Simulation summary

Q: What does PBEsol give for Li2MgCdBiSb (space group #25)?
A: The lowest ω_opt(Γ) (< 0 if imaginary) is 44.72 cm^-1.

Task: estimate the r²SCAN result for In4SiGe3O14 (space group #166).
Answer: lowest ω_opt(Γ) (< 0 if imaginary) -43.53 cm^-1, ε∞ (isotropic average) 4.191, n∞ (orientational average) 2.047 and birefringence (ne − no) 0.021

Q: What does LDA give for XeF2 (xenon difluoride) (space group #139) (at 6 gigapascals)?
A: The lowest ω_opt(Γ) (< 0 if imaginary) is 192.2 cm^-1.

Q: What does PET-OMat-S (machine-learned potential) give for ZrAl (space group #63) (lattice fixed to that of ZrSi)?
A: The lowest ω_opt(Γ) (< 0 if imaginary) is 139.4 cm^-1.

Task: estimate the PBEsol result for Mg3Sn2Te5 (space group #12).
Answer: lowest ω_opt(Γ) (< 0 if imaginary) 44.77 cm^-1

Task: estimate the PBEsol result for ZnPd5As (space group #123) (lattice fixed to that of MgPd5As).
Answer: lowest ω_opt(Γ) (< 0 if imaginary) 84.75 cm^-1

Task: estimate the LDA result for SnN2 (space group Pa-3).
Answer: lowest ω_opt(Γ) (< 0 if imaginary) 150.4 cm^-1

Q: What does r²SCAN+D3(BJ) give for In3Te4 (space group #166)?
A: The lowest ω_opt(Γ) (< 0 if imaginary) is 18.71 cm^-1.

Task: estimate the r²SCAN result for Cd3Mg3S4Te2 (space group #156).
Answer: lowest ω_opt(Γ) (< 0 if imaginary) 23.38 cm^-1 and in-plane (⊥ c) lattice thermal conductivity at 300 K 6.762 W/(m K)

Q: What does HSE06 give for infinite-layer CaCuO2 (uniaxial [110] strain of +0.75%)?
A: The lowest ω_opt(Γ) (< 0 if imaginary) is 163.1 cm^-1.

Task: estimate the SevenNet-l3i5 (machine-learned potential) result for Ca4MgSe5 (space group #166).
Answer: lowest ω_opt(Γ) (< 0 if imaginary) 50.69 cm^-1

Task: estimate the r²SCAN result for Cs2PbCl2At2 (space group #139) (at 1.5 gigapascals).
Answer: lowest ω_opt(Γ) (< 0 if imaginary) 23.19 cm^-1, ε∞ (isotropic average) 3.943 and n∞ (orientational average) 1.986

Q: What does rVV10 give for 1T-tantalum ditelluride (space group #164)?
A: The lowest ω_opt(Γ) (< 0 if imaginary) is 106.9 cm^-1.

Task: estimate the PBEsol result for Mg3MoP4 (space group #31).
Answer: lowest ω_opt(Γ) (< 0 if imaginary) 45.21 cm^-1

Task: estimate the PBEsol result for MgAl2SnO6 (space group R3) (+1% biaxial strain in the (0001) plane).
Answer: lowest ω_opt(Γ) (< 0 if imaginary) 212.5 cm^-1, ε∞ (isotropic average) 3.756, n∞ (orientational average) 1.938 and birefringence (ne − no) -0.051

Q: What does SevenNet-l3i5 (machine-learned potential) give for Ti6WMoC4 (space group R3m)?
A: The lowest ω_opt(Γ) (< 0 if imaginary) is 141.0 cm^-1.

Task: estimate the r²SCAN result for Cs3RbLi2P2 (space group #6) (+3% axial strain along [100] at fixed cross-section).
Answer: lowest ω_opt(Γ) (< 0 if imaginary) 34.52 cm^-1, ε∞ (isotropic average) 5.441 and n∞ (orientational average) 2.333

Q: What does PET-OMat-S (machine-learned potential) give for Ca3CoC4 (space group C2/m) (-0.5% biaxial strain in the (100) plane) (remark: doubtful: it relaxed to a cell whose proportions differ from the given one's by over 8%)?
A: The lowest ω_opt(Γ) (< 0 if imaginary) is 100.4 cm^-1.

Q: What does PBEsol give for Ti2GaGe3 (space group #38) ((001) biaxial strain, ε∥ = +2.4%, ε⊥ = 0)?
A: The lowest ω_opt(Γ) (< 0 if imaginary) is 94.33 cm^-1.

Q: What does PET-OMat-S (machine-learned potential) give for YCrF6 (space group #225)?
A: The lowest ω_opt(Γ) (< 0 if imaginary) is 30.07 cm^-1.

Task: estimate the PBEsol result for RuCo2Ag (space group #156).
Answer: lowest ω_opt(Γ) (< 0 if imaginary) 68.53 cm^-1

Q: What does rVV10 give for V2ZrS5Te (space group #156) (lattice fixed to that of V2MoS5Te)?
A: The lowest ω_opt(Γ) (< 0 if imaginary) is 18.53 cm^-1.

Q: What does rVV10 give for MnGa2O4 (manganese gallate) (space group #164) (remark: not the ground state)?
A: The lowest ω_opt(Γ) (< 0 if imaginary) is -78.23 cm^-1.

Task: estimate the r²SCAN result for K6O2S (space group P-31m) (at 6 GPa).
Answer: lowest ω_opt(Γ) (< 0 if imaginary) -122.1 cm^-1